## uncovered (111) face of In2O3 in its bixbyite form, O atom (bonded to O and In of the surface) of adsorbed atomic O, adsorbed at a surface density of 0.56 × 10¹⁴ per cm²
r2SCAN on r2SCAN+rVV10 geometries results
remark: a bond of the surface opens
Bader charge of O (ground state): -0.59 e
Bader charge of O (with the core hole, counting its charge): -0.32 e
adsorbate's gain of Bader electrons with the core hole (which overstates the charge transfer): 0.73